Simulation summary

When Al on Zr's site next to Ta on Hf's site in HfZrO4 (space group Pc) (polar orthorhombic phase, Hf and Zr in alternate (001) planes, charge -1, spin 1/2, about C1 symmetry, nucleus: Zr with 7 O at 2.05 to 2.31 Å, 3.43 Å from the atom with the most spin) is calculated with DD-PBE0 on HSE06 geometries (remark: hardly checked against measurements for such a metal; the isotropic part is numerically unsure by about 3 MHz; the isotropic part lacks core polarization), the isotropic ⁹¹Zr hyperfine coupling a is -3.36 MHz. When an aluminum dopant on a zirconium site complexed with a chlorine dopant on an oxygen site in m-zirconia (charge -1, spin 1/2, on the O site with 3 Zr at a mean 2.09 Å, about C1 symmetry, nucleus: Zr with 6 O at 2.11 to 2.29 Å and 1 Cl at 2.52 Å, with the most spin) is calculated with DD-PBE0 on HSE06 geometries (remark: hardly checked against measurements for such a metal; much of the isotropic part may be the PAW potential's error; the isotropic part is numerically unsure by about 3 MHz; the orbital term is left out, and may be large; the isotropic part lacks core polarization), the isotropic ⁹¹Zr hyperfine coupling a is 58.6 MHz. We ran PBEsol on HSE06 geometries on an yttrium dopant on a zirconium site in zircon-type ZrSiO4 (charge +1, spin 1, about C1 symmetry, nucleus: Zr with 8 O at 2.06 to 2.31 Å, 7.08 Å from the atom with the most spin) (remark: the isotropic part is numerically unsure by about 3 MHz; the isotropic part lacks core polarization) and found that its isotropic ⁹¹Zr hyperfine coupling a is 3.43 MHz.